Relaxed structures from a DFT study of a neutral In atom on Si's site in H-covered Si(001)-2×1

They can include metastable forms, forms that only their symmetry keeps from distorting, and reference structures, such as a clean host or a free molecule. Many lattices were held, and may come from another functional. Learned potentials proposed many of the starting structures, and made any amorphous part.

A slab (48 H, 1 In and 223 Si atoms, net moment 1 μB), relaxed in r2SCAN+rVV10 with the first 64 atoms held:
272
Lattice="15.3748 0 0 0 15.3748 0 0 0 32.5" pbc="T T F"
H 1.133 1.922 6
H 2.711 1.922 6
H 4.977 1.922 6
H 6.554 1.922 6
H 8.82 1.922 6
H 10.398 1.922 6
H 12.664 1.922 6
H 14.242 1.922 6
H 1.133 5.766 6
H 2.711 5.766 6
H 4.977 5.766 6
H 6.554 5.766 6
H 8.82 5.766 6
H 10.398 5.766 6
H 12.664 5.766 6
H 14.242 5.766 6
H 1.133 9.609 6
H 2.711 9.609 6
H 4.977 9.609 6
H 6.554 9.609 6
H 8.82 9.609 6
H 10.398 9.609 6
H 12.664 9.609 6
H 14.242 9.609 6
H 1.133 13.453 6
H 2.711 13.453 6
H 4.977 13.453 6
H 6.554 13.453 6
H 8.82 13.453 6
H 10.398 13.453 6
H 12.664 13.453 6
H 14.242 13.453 6
Si 0 1.922 6.968
Si 3.844 1.922 6.968
Si 7.687 1.922 6.968
Si 11.531 1.922 6.968
Si 0 5.766 6.968
Si 3.844 5.766 6.968
Si 7.687 5.766 6.968
Si 11.531 5.766 6.968
Si 0 9.609 6.968
Si 3.844 9.609 6.968
Si 7.687 9.609 6.968
Si 11.531 9.609 6.968
Si 0 13.453 6.968
Si 3.844 13.453 6.968
Si 7.687 13.453 6.968
Si 11.531 13.453 6.968
Si 0 0 8.327
Si 3.844 0 8.327
Si 7.687 0 8.327
Si 11.531 0 8.327
Si 0 3.844 8.327
Si 3.844 3.844 8.327
Si 7.687 3.844 8.327
Si 11.531 3.844 8.327
Si 0 7.687 8.327
Si 3.844 7.687 8.327
Si 7.687 7.687 8.327
Si 11.531 7.687 8.327
Si 0 11.531 8.327
Si 3.844 11.531 8.327
Si 7.687 11.531 8.327
Si 11.531 11.531 8.327
Si 1.922 0.002 9.679
Si 5.765 0.001 9.687
Si 9.609 0.001 9.679
Si 13.453 0.001 9.687
Si 1.922 3.845 9.679
Si 5.765 3.845 9.687
Si 9.609 3.844 9.68
Si 13.453 3.845 9.687
Si 1.922 7.688 9.679
Si 5.765 7.688 9.686
Si 9.609 7.688 9.679
Si 13.453 7.688 9.686
Si 1.922 11.529 9.677
Si 5.765 11.531 9.686
Si 9.609 11.53 9.678
Si 13.453 11.532 9.686
Si 1.922 1.924 11.033
Si 5.765 1.923 11.046
Si 9.61 1.922 11.034
Si 13.454 1.923 11.046
Si 1.922 5.767 11.032
Si 5.765 5.767 11.046
Si 9.61 5.766 11.034
Si 13.454 5.767 11.046
Si 1.922 9.61 11.033
Si 5.765 9.61 11.046
Si 9.61 9.61 11.033
Si 13.454 9.61 11.046
Si 1.922 13.451 11.026
Si 5.765 13.453 11.045
Si 9.61 13.452 11.031
Si 13.454 13.453 11.045
Si 0.009 1.925 12.397
Si 3.835 1.926 12.397
Si 7.694 1.923 12.397
Si 11.524 1.923 12.397
Si 0.009 5.768 12.396
Si 3.835 5.769 12.396
Si 7.695 5.767 12.396
Si 11.524 5.767 12.397
Si 0.008 9.611 12.397
Si 3.836 9.611 12.397
Si 7.694 9.61 12.396
Si 11.524 9.61 12.396
Si 0.012 13.452 12.391
Si 3.832 13.453 12.391
Si 7.696 13.453 12.394
Si 11.523 13.453 12.395
Si 0.02 15.372 13.747
Si 3.825 15.373 13.748
Si 7.698 -0.001 13.753
Si 11.521 -0.001 13.753
Si 0.013 3.848 13.755
Si 3.83 3.849 13.755
Si 7.698 3.845 13.755
Si 11.521 3.845 13.755
Si 0.014 7.689 13.755
Si 3.83 7.69 13.755
Si 7.698 7.689 13.754
Si 11.521 7.689 13.754
Si 0.015 11.533 13.754
Si 3.828 11.535 13.752
Si 7.699 11.532 13.754
Si 11.521 11.531 13.755
Si 1.922 0.008 15.141
Si 9.61 0.003 15.134
Si 5.763 3.848 15.088
Si 9.609 3.844 15.134
Si 13.455 3.847 15.088
Si 1.921 3.851 15.141
Si 1.922 7.691 15.141
Si 5.764 7.691 15.088
Si 9.609 7.689 15.133
Si 13.455 7.689 15.089
Si 1.922 11.535 15.141
Si 5.763 11.54 15.084
Si 9.609 11.534 15.136
Si 13.455 11.538 15.086
Si 5.757 15.369 15.075
Si 13.463 15.367 15.075
Si 5.75 1.913 16.416
Si 13.47 1.911 16.416
Si 5.763 5.771 16.439
Si 13.456 5.769 16.44
Si 5.754 9.617 16.428
Si 13.463 9.614 16.432
Si 5.762 13.457 16.438
Si 13.457 13.455 16.438
Si 1.922 1.933 16.512
Si 9.609 1.924 16.504
Si 1.922 5.772 16.511
Si 9.609 5.768 16.502
Si 1.922 9.613 16.51
Si 9.609 9.607 16.507
Si 1.922 13.459 16.506
Si 9.61 13.455 16.505
Si 3.882 1.935 17.832
Si 7.629 1.916 17.799
Si 11.59 1.913 17.799
Si 15.337 1.935 17.833
Si 3.879 5.774 17.836
Si 7.653 5.765 17.825
Si 11.565 5.763 17.825
Si 15.339 5.774 17.837
Si 3.879 9.616 17.834
Si 7.642 9.626 17.815
Si 11.574 9.623 17.819
Si 15.34 9.616 17.836
Si 3.877 13.462 17.832
Si 7.652 13.46 17.827
Si 11.567 13.458 17.826
Si 15.342 13.462 17.832
Si 3.893 0.012 19.188
Si 7.635 0.01 19.184
Si 11.584 0.007 19.184
Si 15.326 0.012 19.189
Si 7.615 3.824 19.16
Si 11.604 3.821 19.159
Si 3.903 3.857 19.199
Si 15.315 3.857 19.2
Si 3.898 7.696 19.197
Si 7.612 7.692 19.179
Si 11.606 7.687 19.183
Si 15.321 7.695 19.198
Si 3.893 11.541 19.189
Si 7.635 11.537 19.191
Si 11.584 11.535 19.192
Si 15.326 11.541 19.19
Si 9.61 3.76 20.324
Si 9.606 7.866 20.337
Si 1.922 0.014 20.446
Si 9.61 0.01 20.433
Si 1.922 3.852 20.441
Si 1.922 7.699 20.446
Si 1.922 11.541 20.448
Si 9.609 11.57 20.44
Si 5.765 0.017 20.643
Si 13.453 0.016 20.644
Si 5.763 11.544 20.648
Si 13.455 11.544 20.649
Si 5.776 3.869 20.665
Si 13.441 3.869 20.666
Si 5.763 7.693 20.67
Si 13.455 7.691 20.673
Si 1.922 1.935 21.767
Si 9.61 1.93 21.752
Si 1.924 5.775 21.756
Si 1.922 9.62 21.769
Si 9.609 9.657 21.783
Si 1.922 13.466 21.764
Si 9.609 13.48 21.765
In 9.62 5.752 21.855
Si 5.769 1.938 22.043
Si 13.449 1.938 22.043
Si 5.768 9.626 22.047
Si 13.449 9.625 22.048
Si 5.765 13.471 22.038
Si 13.452 13.47 22.039
Si 5.755 5.782 22.096
Si 13.464 5.781 22.099
Si 0.111 1.935 23.267
Si 3.732 1.935 23.268
Si 7.808 1.966 23.258
Si 11.41 1.964 23.26
Si 0.14 5.775 23.259
Si 3.706 5.776 23.261
Si 0.113 9.619 23.27
Si 3.73 9.619 23.271
Si 7.799 9.627 23.279
Si 11.417 9.625 23.28
Si 0.113 13.465 23.265
Si 3.73 13.465 23.266
Si 7.8 13.484 23.263
Si 11.417 13.482 23.264
Si 7.65 5.825 23.487
Si 11.574 5.821 23.499
Si 0.718 0.012 24.483
Si 3.123 0.012 24.484
Si 8.406 0.038 24.473
Si 10.811 0.036 24.474
Si 0.721 3.854 24.488
Si 3.122 3.854 24.488
Si 8.396 3.863 24.541
Si 10.822 3.859 24.547
Si 0.72 7.696 24.487
Si 3.122 7.697 24.488
Si 0.719 11.543 24.484
Si 3.124 11.543 24.485
Si 8.404 11.562 24.479
Si 10.81 11.56 24.479
Si 10.822 7.749 24.588
Si 8.393 7.751 24.586
H 0.181 0.009 25.875
H 3.659 0.009 25.877
H 7.868 0.034 25.866
H 11.348 0.032 25.866
H 7.919 3.702 25.949
H 0.175 3.858 25.876
H 3.668 3.858 25.878
H 0.175 7.692 25.876
H 3.667 7.693 25.877
H 0.182 11.546 25.877
H 3.66 11.546 25.878
H 7.869 11.563 25.872
H 11.345 11.561 25.873
H 11.288 3.69 25.957
H 7.91 7.943 25.988
H 11.3 7.948 25.991

A slab (48 H, 1 In and 223 Si atoms, net moment 1 μB), relaxed in r2SCAN+rVV10 with the first 64 atoms held:
272
Lattice="15.3748 0 0 0 15.3748 0 0 0 32.5" pbc="T T F"
H 1.133 1.922 6
H 2.711 1.922 6
H 4.977 1.922 6
H 6.554 1.922 6
H 8.82 1.922 6
H 10.398 1.922 6
H 12.664 1.922 6
H 14.242 1.922 6
H 1.133 5.766 6
H 2.711 5.766 6
H 4.977 5.766 6
H 6.554 5.766 6
H 8.82 5.766 6
H 10.398 5.766 6
H 12.664 5.766 6
H 14.242 5.766 6
H 1.133 9.609 6
H 2.711 9.609 6
H 4.977 9.609 6
H 6.554 9.609 6
H 8.82 9.609 6
H 10.398 9.609 6
H 12.664 9.609 6
H 14.242 9.609 6
H 1.133 13.453 6
H 2.711 13.453 6
H 4.977 13.453 6
H 6.554 13.453 6
H 8.82 13.453 6
H 10.398 13.453 6
H 12.664 13.453 6
H 14.242 13.453 6
Si 0 1.922 6.968
Si 3.844 1.922 6.968
Si 7.687 1.922 6.968
Si 11.531 1.922 6.968
Si 0 5.766 6.968
Si 3.844 5.766 6.968
Si 7.687 5.766 6.968
Si 11.531 5.766 6.968
Si 0 9.609 6.968
Si 3.844 9.609 6.968
Si 7.687 9.609 6.968
Si 11.531 9.609 6.968
Si 0 13.453 6.968
Si 3.844 13.453 6.968
Si 7.687 13.453 6.968
Si 11.531 13.453 6.968
Si 0 0 8.327
Si 3.844 0 8.327
Si 7.687 0 8.327
Si 11.531 0 8.327
Si 0 3.844 8.327
Si 3.844 3.844 8.327
Si 7.687 3.844 8.327
Si 11.531 3.844 8.327
Si 0 7.687 8.327
Si 3.844 7.687 8.327
Si 7.687 7.687 8.327
Si 11.531 7.687 8.327
Si 0 11.531 8.327
Si 3.844 11.531 8.327
Si 7.687 11.531 8.327
Si 11.531 11.531 8.327
Si 1.923 0 9.68
Si 5.766 0 9.685
Si 9.609 0 9.68
Si 13.453 0 9.679
Si 1.922 3.843 9.68
Si 5.766 3.843 9.686
Si 9.609 3.843 9.68
Si 13.453 3.842 9.686
Si 1.922 7.687 9.68
Si 5.766 7.687 9.686
Si 9.609 7.687 9.68
Si 13.453 7.687 9.685
Si 1.922 11.531 9.68
Si 5.766 11.531 9.686
Si 9.609 11.532 9.68
Si 13.453 11.532 9.686
Si 1.923 1.921 11.035
Si 5.766 1.921 11.045
Si 9.608 1.921 11.035
Si 13.454 1.916 11.039
Si 1.922 5.765 11.034
Si 5.766 5.765 11.045
Si 9.609 5.765 11.034
Si 13.453 5.765 11.043
Si 1.922 9.61 11.034
Si 5.765 9.61 11.045
Si 9.609 9.61 11.034
Si 13.453 9.609 11.043
Si 1.923 13.454 11.035
Si 5.765 13.454 11.045
Si 9.608 13.454 11.035
Si 13.452 13.458 11.039
Si 0.005 1.916 12.393
Si 3.839 1.921 12.399
Si 7.692 1.92 12.399
Si 11.528 1.914 12.391
Si 0.006 5.764 12.395
Si 3.838 5.766 12.397
Si 7.694 5.765 12.397
Si 11.526 5.764 12.395
Si 0.006 9.61 12.395
Si 3.837 9.61 12.397
Si 7.694 9.609 12.397
Si 11.525 9.61 12.395
Si 0.003 13.46 12.391
Si 3.839 13.455 12.399
Si 7.692 13.454 12.399
Si 11.526 13.458 12.393
Si 0.004 3.837 13.746
Si 11.53 3.834 13.742
Si 0 11.54 13.742
Si 11.526 11.537 13.746
Si 0.012 0 13.76
Si 3.834 0.001 13.761
Si 7.696 -0.001 13.761
Si 11.518 -0.001 13.76
Si 3.834 3.844 13.755
Si 7.697 3.842 13.755
Si 0.008 7.687 13.752
Si 3.832 7.688 13.755
Si 7.698 7.687 13.755
Si 11.522 7.687 13.753
Si 3.833 11.533 13.755
Si 7.696 11.531 13.755
Si 1.925 0.002 15.144
Si 5.765 0 15.102
Si 13.453 -0.001 15.094
Si 1.913 3.835 15.121
Si 5.766 3.847 15.095
Si 9.622 3.827 15.115
Si 13.453 3.842 15.091
Si 1.919 7.688 15.131
Si 5.765 7.688 15.091
Si 9.611 7.685 15.131
Si 13.453 7.686 15.092
Si 1.908 11.547 15.115
Si 5.764 11.529 15.095
Si 9.617 11.539 15.12
Si 13.452 11.53 15.091
Si 9.605 15.372 15.144
Si 13.453 1.922 16.443
Si 5.766 5.77 16.447
Si 13.454 5.764 16.442
Si 5.763 9.606 16.446
Si 13.45 9.608 16.443
Si 13.451 13.45 16.443
Si 1.926 1.927 16.509
Si 5.766 1.926 16.45
Si 9.606 1.923 16.507
Si 9.628 5.742 16.473
Si 1.911 5.752 16.482
Si 1.901 9.632 16.472
Si 9.619 9.622 16.481
Si 5.763 13.449 16.45
Si 9.603 13.447 16.508
Si 1.923 13.452 16.507
Si 3.881 1.933 17.845
Si 7.652 1.925 17.844
Si 11.562 1.922 17.831
Si 15.344 1.926 17.831
Si 7.689 5.748 17.794
Si 3.854 5.763 17.807
Si 11.564 5.765 17.829
Si 15.344 5.769 17.831
Si 3.841 9.627 17.794
Si 7.677 9.611 17.806
Si 11.56 9.603 17.831
Si 15.34 9.608 17.829
Si 3.877 13.45 17.844
Si 7.648 13.441 17.845
Si 11.56 13.446 17.831
Si 15.342 13.451 17.831
Si 3.771 7.705 19.106
Si 7.755 7.671 19.106
Si 3.893 0.004 19.201
Si 15.331 0.001 19.183
Si 11.578 3.845 19.189
Si 15.33 3.848 19.19
Si 3.894 3.863 19.205
Si 7.641 3.856 19.202
Si 11.592 7.683 19.198
Si 15.311 7.689 19.198
Si 3.887 11.52 19.201
Si 7.635 11.511 19.204
Si 11.573 11.524 19.19
Si 15.325 11.528 19.189
Si 7.636 15.371 19.201
Si 11.572 15.371 19.183
Si 1.92 0.003 20.455
Si 9.612 3.844 20.457
Si 1.922 3.853 20.458
Si 1.892 7.694 20.454
Si 9.635 7.678 20.453
Si 1.916 11.529 20.458
Si 9.607 11.52 20.457
Si 9.609 15.369 20.455
Si 13.451 -0.002 20.625
Si 13.453 3.845 20.64
Si 13.451 7.686 20.64
Si 13.45 11.528 20.64
Si 5.764 -0.001 20.663
Si 5.768 3.851 20.669
In 5.764 7.681 20.666
Si 5.76 11.522 20.668
Si 1.92 1.929 21.773
Si 9.615 1.919 21.772
Si 1.936 5.77 21.786
Si 9.603 5.757 21.79
Si 1.924 9.615 21.79
Si 9.592 9.601 21.784
Si 9.609 13.444 21.772
Si 1.914 13.454 21.773
Si 13.454 1.913 22.02
Si 13.454 5.767 22.035
Si 13.448 9.605 22.035
Si 13.448 13.459 22.021
Si 5.768 1.923 22.068
Si 5.759 13.45 22.068
Si 5.779 5.636 22.24
Si 5.747 9.737 22.236
Si 0.099 1.92 23.259
Si 3.718 1.935 23.286
Si 7.818 1.925 23.287
Si 11.435 1.91 23.259
Si 3.705 5.741 23.348
Si 0.109 5.765 23.27
Si 11.428 5.758 23.275
Si 0.099 9.614 23.275
Si 7.821 9.628 23.343
Si 11.418 9.606 23.269
Si 3.71 13.447 23.288
Si 7.81 13.437 23.285
Si 0.093 13.462 23.26
Si 11.428 13.453 23.261
Si 7.838 5.72 23.358
Si 3.689 9.649 23.356
Si 0.701 0.004 24.485
Si 3.107 0.005 24.492
Si 0.663 3.834 24.5
Si 3.059 3.82 24.548
Si 10.879 3.823 24.503
Si 0.693 7.69 24.5
Si 3.098 7.691 24.538
Si 8.428 7.681 24.537
Si 10.833 7.682 24.499
Si 0.648 11.549 24.503
Si 8.467 11.55 24.544
Si 10.864 11.536 24.499
Si 8.42 15.367 24.491
Si 10.825 15.369 24.485
Si 8.484 3.804 24.556
Si 3.043 11.566 24.555
H 0.159 0.005 25.875
H 3.636 0.003 25.888
H 0.085 3.827 25.877
H 3.585 3.792 25.944
H 11.461 3.814 25.877
H 0.137 7.687 25.885
H 3.606 7.69 25.942
H 7.92 7.685 25.941
H 11.389 7.687 25.885
H 11.439 11.542 25.876
H 0.067 11.558 25.878
H 7.94 11.576 25.94
H 7.891 15.369 25.887
H 11.366 15.369 25.875
H 7.958 3.774 25.953
H 3.57 11.594 25.951

A slab (48 H, 1 In and 223 Si atoms, net moment 1 μB), relaxed in r2SCAN+rVV10 with the first 64 atoms held:
272
Lattice="15.3748 0 0 0 15.3748 0 0 0 32.5" pbc="T T F"
H 1.133 1.922 6
H 2.711 1.922 6
H 4.977 1.922 6
H 6.554 1.922 6
H 8.82 1.922 6
H 10.398 1.922 6
H 12.664 1.922 6
H 14.242 1.922 6
H 1.133 5.766 6
H 2.711 5.766 6
H 4.977 5.766 6
H 6.554 5.766 6
H 8.82 5.766 6
H 10.398 5.766 6
H 12.664 5.766 6
H 14.242 5.766 6
H 1.133 9.609 6
H 2.711 9.609 6
H 4.977 9.609 6
H 6.554 9.609 6
H 8.82 9.609 6
H 10.398 9.609 6
H 12.664 9.609 6
H 14.242 9.609 6
H 1.133 13.453 6
H 2.711 13.453 6
H 4.977 13.453 6
H 6.554 13.453 6
H 8.82 13.453 6
H 10.398 13.453 6
H 12.664 13.453 6
H 14.242 13.453 6
Si 0 1.922 6.968
Si 3.844 1.922 6.968
Si 7.687 1.922 6.968
Si 11.531 1.922 6.968
Si 0 5.766 6.968
Si 3.844 5.766 6.968
Si 7.687 5.766 6.968
Si 11.531 5.766 6.968
Si 0 9.609 6.968
Si 3.844 9.609 6.968
Si 7.687 9.609 6.968
Si 11.531 9.609 6.968
Si 0 13.453 6.968
Si 3.844 13.453 6.968
Si 7.687 13.453 6.968
Si 11.531 13.453 6.968
Si 0 0 8.327
Si 3.844 0 8.327
Si 7.687 0 8.327
Si 11.531 0 8.327
Si 0 3.844 8.327
Si 3.844 3.844 8.327
Si 7.687 3.844 8.327
Si 11.531 3.844 8.327
Si 0 7.687 8.327
Si 3.844 7.687 8.327
Si 7.687 7.687 8.327
Si 11.531 7.687 8.327
Si 0 11.531 8.327
Si 3.844 11.531 8.327
Si 7.687 11.531 8.327
Si 11.531 11.531 8.327
Si 1.922 0 9.674
Si 5.766 0 9.686
Si 9.609 0 9.679
Si 13.452 0.001 9.686
Si 1.922 3.844 9.678
Si 5.765 3.844 9.687
Si 9.609 3.844 9.68
Si 13.453 3.845 9.687
Si 1.922 7.687 9.678
Si 5.766 7.687 9.687
Si 9.609 7.688 9.68
Si 13.453 7.688 9.687
Si 1.922 11.53 9.678
Si 5.766 11.53 9.687
Si 9.609 11.531 9.68
Si 13.453 11.531 9.687
Si 1.922 1.919 11.026
Si 5.768 1.922 11.045
Si 9.609 1.922 11.033
Si 13.45 1.923 11.045
Si 1.922 5.766 11.032
Si 5.766 5.765 11.047
Si 9.609 5.766 11.034
Si 13.451 5.766 11.047
Si 1.922 9.608 11.031
Si 5.767 9.609 11.046
Si 9.609 9.609 11.034
Si 13.452 9.61 11.046
Si 1.922 13.455 11.026
Si 5.768 13.452 11.045
Si 9.609 13.454 11.033
Si 13.45 13.453 11.045
Si 0.009 1.918 12.389
Si 3.834 1.918 12.389
Si 7.696 1.922 12.398
Si 11.521 1.923 12.398
Si 0.008 5.766 12.395
Si 3.835 5.766 12.396
Si 7.694 5.766 12.399
Si 11.523 5.766 12.399
Si 0.008 9.609 12.395
Si 3.836 9.609 12.396
Si 7.695 9.609 12.399
Si 11.524 9.61 12.398
Si 0.01 13.457 12.388
Si 3.835 13.457 12.389
Si 7.697 13.452 12.398
Si 11.522 13.453 12.398
Si 0.018 3.839 13.743
Si 3.825 3.839 13.743
Si 0.019 11.538 13.742
Si 3.826 11.536 13.744
Si 0.012 0 13.751
Si 3.831 0 13.751
Si 7.699 0 13.755
Si 11.518 0.001 13.755
Si 7.7 3.844 13.757
Si 11.517 3.845 13.757
Si 0.012 7.688 13.754
Si 3.831 7.688 13.755
Si 7.698 7.687 13.758
Si 11.519 7.688 13.757
Si 7.7 11.53 13.757
Si 11.517 11.531 13.756
Si 1.921 0.001 15.132
Si 5.763 0 15.086
Si 9.608 0.001 15.138
Si 13.453 0.001 15.085
Si 1.921 3.842 15.133
Si 5.755 3.833 15.074
Si 13.461 3.834 15.074
Si 9.608 3.851 15.146
Si 1.921 7.688 15.139
Si 5.765 7.687 15.093
Si 9.609 7.688 15.14
Si 13.453 7.689 15.091
Si 1.922 11.534 15.132
Si 5.757 11.541 15.076
Si 9.609 11.525 15.146
Si 13.463 11.544 15.072
Si 5.76 1.921 16.434
Si 13.454 1.922 16.434
Si 5.747 5.749 16.42
Si 13.466 5.75 16.419
Si 5.75 9.624 16.422
Si 13.469 9.629 16.416
Si 5.761 13.454 16.434
Si 13.455 13.456 16.433
Si 1.921 1.921 16.501
Si 9.607 1.924 16.505
Si 1.92 5.764 16.502
Si 9.608 5.776 16.518
Si 1.921 9.613 16.502
Si 9.609 9.6 16.518
Si 1.92 13.455 16.5
Si 9.608 13.452 16.504
Si 3.875 1.921 17.827
Si 7.647 1.922 17.825
Si 11.567 1.924 17.825
Si 15.34 1.922 17.826
Si 3.874 5.764 17.83
Si 7.628 5.754 17.817
Si 11.587 5.759 17.818
Si 15.339 5.765 17.829
Si 3.876 9.611 17.83
Si 7.631 9.617 17.821
Si 11.591 9.622 17.814
Si 15.341 9.613 17.828
Si 3.875 13.455 17.826
Si 7.648 13.453 17.825
Si 11.567 13.454 17.824
Si 15.34 13.456 17.826
Si 7.454 7.684 19.122
Si 11.756 7.694 19.118
Si 3.89 0 19.187
Si 7.633 0 19.183
Si 11.581 0.002 19.181
Si 15.324 0.001 19.186
Si 3.887 3.841 19.186
Si 7.629 3.839 19.188
Si 11.58 3.843 19.188
Si 15.324 3.842 19.185
Si 3.864 7.688 19.189
Si 15.349 7.689 19.187
Si 3.888 11.534 19.186
Si 7.631 11.535 19.189
Si 11.582 11.537 19.186
Si 15.325 11.535 19.185
Si 1.919 0.001 20.444
Si 9.607 0.001 20.432
Si 1.917 3.844 20.445
Si 9.604 3.784 20.44
Si 1.918 7.688 20.446
In 9.61 7.687 20.42
Si 1.918 11.534 20.444
Si 9.608 11.592 20.44
Si 5.763 0.001 20.643
Si 13.45 0.002 20.642
Si 5.757 3.839 20.644
Si 13.452 3.842 20.641
Si 5.759 11.536 20.643
Si 13.453 11.537 20.641
Si 5.701 7.687 20.659
Si 13.51 7.69 20.655
Si 1.917 1.922 21.765
Si 9.605 1.888 21.765
Si 9.595 5.604 21.835
Si 1.915 5.765 21.765
Si 1.917 9.612 21.764
Si 9.605 9.771 21.834
Si 1.918 13.454 21.765
Si 9.606 13.488 21.765
Si 5.761 1.92 22.042
Si 13.446 1.922 22.039
Si 5.758 5.754 22.047
Si 13.447 5.757 22.043
Si 5.76 9.621 22.045
Si 13.45 9.622 22.043
Si 5.762 13.456 22.041
Si 13.447 13.456 22.039
Si 0.107 1.922 23.265
Si 3.725 1.923 23.267
Si 7.798 1.92 23.267
Si 11.411 1.922 23.267
Si 7.78 5.728 23.304
Si 11.421 5.732 23.295
Si 0.107 5.762 23.267
Si 3.721 5.762 23.267
Si 0.11 9.615 23.266
Si 3.723 9.615 23.267
Si 7.784 9.643 23.298
Si 11.427 9.645 23.299
Si 0.108 13.455 23.265
Si 3.726 13.455 23.266
Si 7.799 13.454 23.266
Si 11.412 13.455 23.267
Si 0.713 0.001 24.484
Si 3.118 0.002 24.485
Si 8.401 -0.001 24.486
Si 10.809 0.001 24.486
Si 0.712 3.842 24.486
Si 3.116 3.843 24.488
Si 8.396 3.816 24.535
Si 10.811 3.82 24.53
Si 0.712 7.689 24.48
Si 3.118 7.689 24.48
Si 8.403 7.687 24.462
Si 10.806 7.688 24.46
Si 0.714 11.535 24.487
Si 3.118 11.536 24.487
Si 8.397 11.556 24.531
Si 10.812 11.557 24.531
H 0.175 0.001 25.876
H 3.654 0.001 25.878
H 7.865 -0.001 25.88
H 11.344 0.001 25.879
H 7.865 3.742 25.929
H 0.173 3.839 25.878
H 3.655 3.841 25.88
H 11.346 3.753 25.924
H 0.177 7.689 25.874
H 3.653 7.689 25.874
H 7.89 7.69 25.865
H 11.321 7.686 25.862
H 0.175 11.537 25.879
H 3.657 11.538 25.879
H 7.864 11.626 25.925
H 11.345 11.626 25.925
